First-principles data

r2SCAN+D3(BJ) run on Ga₃Al₃P₅Sb [P3m1] (remark: doubtful: so small a gap may close between the k-points) finished: theoretical E_gap = 0.07 eV
HSE06@PBE run on ZnAl2Se4 [I-4] finished: theoretical E_gap = 3.03 eV [lab value: band gap 3.5 eV (single crystal, 298 K)]
PBEsol run on YGaAl2N4 [Pmm2], on the lattice of YScAl2N4 finished: theoretical E_gap = 0.18 eV
PBEsol run on ordered Ge₀.₂₅Sn₀.₇₅O₂ [P-4m2] finished: CBM effective mass = 0.22 m_e
PBEsol run on yttrium gallium nitride YGa₂N₃ [Cm], external pressure of 5 GPa finished: theoretical smallest valence-to-conduction band gap at the same k-point = 1.438 eV
PBE run on SiGe₃N₄O₂ [P1], +1.6% uniaxial deformation along [010] finished: atomic volume = 13.8 Å³/atom
PBEsol run on potassium copper hydride KCuH₃ [I4/mcm], biaxial ε∥ = +3%, (001) plane finished: atomic volume = 11.6 Å³/atom
MS2 run on scandium bismuth aluminum oxide Sc₂BiAlO₆ [R3], +6.75% [11-20]/[0001] shear strain finished: reciprocal of the direction-averaged inverse hole effective mass = 2.384 m_e